Simulation summary

4H-SiC (space group P63mc), Be on Si's site next to interstitial F, 4H polytype, charge 0, spin 1/2, on the hexagonal site of Si, about Cs symmetry, nucleus: Si with 4 C at 1.84 to 1.89 Å, 1.84 Å from the atom with the most spin; HSE06 (remark: the isotropic part lacks core polarization); Fermi-contact hyperfine coupling a for silicon-29: 28.9 MHz; anisotropic part b of the silicon-29 hyperfine interaction (where A∥ = a + 2b): 1.03 MHz
silicon, S_Si-Ge_Si associate, charge +1, spin 1/2, about C3v symmetry, nucleus: Si with 4 Si at 2.35 to 2.36 Å, 5.76 Å from the atom with the most spin, mean of 3 alike; PBEsol on HSE06 geometries (remark: the isotropic part lacks core polarization); Fermi-contact hyperfine coupling a for silicon-29: -24.5 MHz; anisotropic part b of the silicon-29 hyperfine interaction (where A∥ = a + 2b): -1.13 MHz